First-principles data

compound; system; functional; remark; result
Si4O5N2 with an amorphous structure; one Cl2 molecule, one amorphous cell, at its Si8N3O5 ring bottleneck, nearest atom 2.13 Å from the center in the gas-free matrix, minimum penetrant–matrix distance Cl–O 2.57 Å; r²SCAN on r²SCAN+rVV10 geometries; "not checked against measurements; a learned potential made the glass; for the intact gas, which may also react with the glass"; "permeation barrier (highest point on the lowest-barrier path through the glass, relative to the free gas) 4.82 eV; activation energy for diffusion, from the most stable site to the top of the easiest path through the glass 4.26 eV"
amorphous SiO2; one triplet O2 molecule, at one cell's bottleneck, in a ring of 9 Si and 9 O atoms, centred 2.66 Å from the nearest atom of the undisturbed glass, closest contact O to O 2.73 Å; r²SCAN on r²SCAN+rVV10 geometries; "not checked against measurements; a learned potential made the glass; the search can miss sites where the gas takes an electron or reacts"; "permeation barrier (highest point on the lowest-barrier path through the glass, relative to the free gas) 0.11 eV; activation energy for diffusion, from the most stable site to the top of the easiest path through the glass 0.18 eV"
Si40O40N18C10H14 model of amorphous SiOCN with 11 at.% hydrogen; one H2 molecule; PBE0-D3(BJ) on r²SCAN+rVV10 geometries; "not checked against measurements; the glass is a bond-switching model; in some cells the top is approximate, as no saddle converged, or one of the path's saddles is unconfirmed, so the barrier may be too low"; "median permeation activation energy EP (5 cells, maximum along the most favorable pathway through the glass, measured from the free gas) 0.14 eV; migration barrier from the lowest-energy site to the highest saddle point on the most favorable path through the glass, median across 5 simulation cells 0.31 eV"
organosilicate glass (SiCOH) with one methyl group to three Si (modelled as Si30C10O55H30); one Xe atom, at one cell's bottleneck, centred 1.43 Å from the nearest atom of the undisturbed glass, closest contact Xe to H 2.93 Å; r²SCAN+rVV10; "not checked against measurements; the glass is a bond-switching model; the top is approximate, as no saddle converged"; "permeation barrier (highest point on the lowest-barrier path through the glass, relative to the free gas) 0.18 eV; activation energy for diffusion, from the most stable site to the top of the easiest path through the glass 0.45 eV; ΔZPE (permeation barrier) 0.01 eV"
porous organosilicate glass (SiCOH) with a CH3:Si ratio of 2:3 (Si27C18O45H54 model); one He atom, at the migration bottleneck of one glass model, centred 2.95 Å from the nearest atom before gas insertion, tightest contact 2.98 Å from guest He to host H; rev-vdW-DF2 on r²SCAN+rVV10 geometries; "not checked against measurements; the glass is a bond-switching model; the top is approximate, as no saddle converged"; "permeation barrier (highest point on the lowest-barrier path through the glass, relative to the free gas) -0.02 eV; activation energy for diffusion, from the most stable site to the top of the easiest path through the glass 0.02 eV"
GeS2 with an amorphous structure; one He atom, at one supercell's bottleneck, ringed by 9 Ge and 9 S atoms and centred 2.38 Å from the nearest atom of the empty host, with a closest He–S contact of 2.76 Å; rev-vdW-DF2 on r²SCAN+rVV10 geometries; "not checked against measurements; a learned potential made the glass"; "permeation barrier (highest point on the lowest-barrier path through the glass, relative to the free gas) 0.25 eV; activation energy for diffusion, from the most stable site to the top of the easiest path through the glass 0.29 eV"
SiN:H (amorphous, H content 20 at.%, model Si44N62H26); one Xe atom, at the diffusion-path bottleneck for a single cell, surrounding ring of 9 Si and 9 N, nearest atom of the undisturbed glass 1.68 Å from the centre, closest gas–glass pair Xe–H at 2.42 Å; PBE0-D3(BJ) on r²SCAN+rVV10 geometries; "not checked against measurements; the glass is a bond-switching model"; "permeation barrier (highest point on the lowest-barrier path through the glass, relative to the free gas) 2.77 eV; activation energy for diffusion, from the most stable site to the top of the easiest path through the glass 3.35 eV"
hydrogenated amorphous silicon carbide (a-SiC:H, 42 at.% H, Si40C44H60 cell); one HF molecule; PBE0-D3(BJ) on r²SCAN+rVV10 geometries; "not checked against measurements; the glass is a bond-switching model"; "median permeation activation energy EP (5 cells, maximum along the most favorable pathway through the glass, measured from the free gas) 0.73 eV; migration barrier from the lowest-energy site to the highest saddle point on the most favorable path through the glass, median across 5 simulation cells 1.02 eV"
B- and P-doped silica glass with B:P:Si = 3:2:14 (simulated as Si28B6P4O75); one H2 molecule, bottleneck in one cell, ring of 5 Si + 1 B + 1 P + 7 O, center 2.27 Å from the closest atom of the pristine glass, closest contact d(H–O) = 2.39 Å; r²SCAN on r²SCAN+rVV10 geometries; "not checked against measurements; the glass is a bond-switching model; one of the path's saddles is unconfirmed, so the barrier may be too low"; "permeation barrier (highest point on the lowest-barrier path through the glass, relative to the free gas) 0.27 eV; activation energy for diffusion, from the most stable site to the top of the easiest path through the glass 0.32 eV"
amorphous Nb2O5; one He atom, at one cell's bottleneck, in a ring of 5 Nb and 5 O atoms, centred 2.15 Å from the nearest atom of the undisturbed glass, closest contact He to O 2.26 Å; r²SCAN on r²SCAN+rVV10 geometries; "not checked against measurements; a learned potential made the glass"; "permeation barrier (highest point on the lowest-barrier path through the glass, relative to the free gas) 0.39 eV; activation energy for diffusion, from the most stable site to the top of the easiest path through the glass 0.36 eV"
organosilicate glass (SiCOH) with 25% of its bridges as Si-CH2-Si (Si32C16O48H32 model); one H2 molecule, at the diffusion bottleneck of one model cell, within a ring of 9 silicon, 1 carbon and 8 oxygen atoms, centred 2.17 Å from the nearest atom of the undistorted glass, with a closest contact of 2.06 Å between H and H; rev-vdW-DF2 on r²SCAN+rVV10 geometries; "not checked against measurements; the glass is a bond-switching model"; "permeation barrier (highest point on the lowest-barrier path through the glass, relative to the free gas) 0.38 eV; activation energy for diffusion, from the most stable site to the top of the easiest path through the glass 0.53 eV"
ZrO2 with an amorphous structure; one Ne atom, at one supercell's bottleneck, ringed by 5 Zr and 5 O atoms and centred 1.61 Å from the nearest atom of the empty host, with a closest Ne–O contact of 2.12 Å; r²SCAN+rVV10; "not checked against measurements; a learned potential made the glass; bonds of the glass change"; "permeation barrier (highest point on the lowest-barrier path through the glass, relative to the free gas) 3.12 eV; activation energy for diffusion, from the most stable site to the top of the easiest path through the glass 2.84 eV; ΔZPE (permeation barrier) 0.05 eV"
amorphous Al2SiO5; one H2O molecule, at one cell's bottleneck, in a ring of 4 Al, 2 Si and 6 O atoms, centred 1.58 Å from the nearest atom of the undisturbed glass, closest contact H to O 1.35 Å; r²SCAN on r²SCAN+rVV10 geometries; "not checked against measurements; a learned potential made the glass; for the intact gas, which may also react with the glass; a lower path may be missing"; "permeation barrier (highest point on the lowest-barrier path through the glass, relative to the free gas) 1.72 eV; activation energy for diffusion, from the most stable site to the top of the easiest path through the glass 2.72 eV"
organosilicate glass (SiCOH) with one methyl group to each Si (modelled as Si22C22O33H66); one HF molecule, at one cell's bottleneck, centred 1.2 Å from the nearest atom of the undisturbed glass, closest contact H to O 1.58 Å; PBE0-D3(BJ) on r²SCAN+rVV10 geometries; "not checked against measurements; the glass is a bond-switching model; one of the path's saddles is unconfirmed, so the barrier may be too low; a lower path may be missing"; "permeation barrier (highest point on the lowest-barrier path through the glass, relative to the free gas) -0.15 eV; activation energy for diffusion, from the most stable site to the top of the easiest path through the glass 0.33 eV"
phosphosilicate glass with one P to eight Si (modelled as Si32P4O74); one H2 molecule; r²SCAN on r²SCAN+rVV10 geometries; "not checked against measurements; the glass is a bond-switching model"; "median permeation activation energy EP (5 cells, maximum along the most favorable pathway through the glass, measured from the free gas) 0.44 eV; migration barrier from the lowest-energy site to the highest saddle point on the most favorable path through the glass, median across 5 simulation cells 0.48 eV"
AlN with an amorphous structure; one He atom, in a ring of 4 Al and 4 N atoms at the bottleneck of a single cell, with a closest contact of 1.82 Å (He–Al), centered 1.69 Å from the nearest atom in the unperturbed amorphous structure; PBE0-D3(BJ) on r²SCAN+rVV10 geometries; "not checked against measurements; a learned potential made the glass"; "permeation barrier (highest point on the lowest-barrier path through the glass, relative to the free gas) 2.10 eV; activation energy for diffusion, from the most stable site to the top of the easiest path through the glass 1.55 eV"